First-principles data

We ran r²SCAN+rVV10 on the (0001) surface of Ba6WH6O6 (R-3) (against: Si) and found that its ionization potential (semilocal DFT) is 4.84 eV and its χ (semilocal DFT) is 2.47 eV.
We ran r²SCAN+rVV10 on Al$_7$Sb$_2$Te$_8$ (P1) and found that its net magnetization is 0.00 μB/atom.